r²SCAN+rVV10 run on ferroelectric Pca2_1 Hf0.5Zr0.5O2(111) film sandwiched between Ru(0001) electrodes under short-circuit conditions, 6 cation planes thick, ordered alloy, hcp Ru strained to fit the film, abrupt single-domain model, polarization counted from cubic fluorite, with Ta in place of the metal of the electrode's first plane at its top interface, polarized away from the top interface, planes counted from the interface that the polarization points away from (remark: not checked against measurements; an electrode reconstructed) finished: out-of-plane polar cation–anion displacement in cation layer 1 = 0.18 angstrom, out-of-plane polar cation–anion displacement in cation layer 2 = 0.21 angstrom, out-of-plane polar cation–anion displacement in cation layer 3 = 0.20 angstrom, out-of-plane polar cation–anion displacement in cation layer 4 = 0.21 angstrom, out-of-plane polar cation–anion displacement in cation layer 5 = 0.20 angstrom, out-of-plane polar cation–anion displacement in cation layer 6 = 0.26 angstrom
r²SCAN+rVV10 run on a shorted capacitor of polar (Pca21) ZrO2 (001) between W(110) electrodes, 8 cation planes thick, bcc W strained to fit the film, abrupt single-domain model, polarization counted from cubic fluorite, with 1/2 O added and 1/2 H added for each outermost cation at its top interface, polarized away from the top interface, planes counted from the interface that the polarization points away from (remark: not checked against measurements) finished: out-of-plane polar cation–anion displacement in cation layer 1 = 0.32 angstrom, out-of-plane polar cation–anion displacement in cation layer 2 = 0.30 angstrom, out-of-plane polar cation–anion displacement in cation layer 3 = 0.31 angstrom, out-of-plane polar cation–anion displacement in cation layer 4 = 0.31 angstrom, out-of-plane polar cation–anion displacement in cation layer 5 = 0.32 angstrom, out-of-plane polar cation–anion displacement in cation layer 6 = 0.32 angstrom
r²SCAN+rVV10 run on zero-bias junction of w-Al0.67Sc0.33N(0001) with Ti-terminated TiN(111) on both sides, 8 cation planes thick, ordered alloy with zigzag chains of the rarer cation, rock-salt TiN strained to fit the film, single domain, with 1/3 F added for each outermost cation at its top interface, polarized toward the top interface, planes counted from the interface that the polarization points away from (remark: not checked against measurements; the electrode is strained by up to 5.6%) finished: out-of-plane polar cation–anion displacement in cation layer 1 = 0.62 angstrom, out-of-plane polar cation–anion displacement in cation layer 2 = 0.51 angstrom, out-of-plane polar cation–anion displacement in cation layer 3 = 0.52 angstrom, out-of-plane polar cation–anion displacement in cation layer 4 = 0.53 angstrom, out-of-plane polar cation–anion displacement in cation layer 5 = 0.53 angstrom, out-of-plane polar cation–anion displacement in cation layer 6 = 0.51 angstrom
r²SCAN+rVV10 run on short-circuited capacitor of tetragonal P4mm KNbO3(001) with Ni-terminated NiAl(001) electrodes, 16 cation planes thick, ending in NbO2 below and KO above, CsCl-type NiAl strained to fit the film, abrupt single-domain model, polarized toward the top interface, reached by spontaneous reversal from the opposite polarity, planes counted from the interface that the polarization points away from (remark: not checked against measurements) finished: out-of-plane polar cation–anion displacement in cation layer 1 = 0.09 angstrom, out-of-plane polar cation–anion displacement in cation layer 2 = 0.12 angstrom, out-of-plane polar cation–anion displacement in cation layer 3 = 0.15 angstrom, out-of-plane polar cation–anion displacement in cation layer 4 = 0.10 angstrom, out-of-plane polar cation–anion displacement in cation layer 5 = 0.15 angstrom, out-of-plane polar cation–anion displacement in cation layer 6 = 0.10 angstrom